First-principles data

When PdAg5 (space group Cmmm) (+0.8% biaxial strain in the (100) plane) is calculated with r²SCAN, the maximum first-shell Pd–neighbour separation r_max is 2.882 Å and the strain perpendicular to the (100) plane is -1.141 %.
When Li2AcAlSe3S (space group Cm, #8) is calculated with PET-OMat-S+D3(BJ) (machine-learned potential), the volume is 22.0 A^3/atom.
When SnO2 (space group Pnma) (on the lattice of TiO2) is calculated with r²SCAN, the minimum optical phonon frequency ω_min at the Γ point (imaginary modes negative) is 82.03 cm-1, the average high-frequency dielectric constant is 3.791 and the isotropically averaged refractive index n(λ → ∞) is 1.947. In the lab, unstrained SnO2 (rutile, P42/mnm) shows an electronic permittivity of 3.92 (low temperature) and a refractive index of 2 (approximate).
When FrRuF6 (space group R-3m) is calculated with r2SCAN+rVV10, the ΔH_f is -2.40 eV atom⁻¹.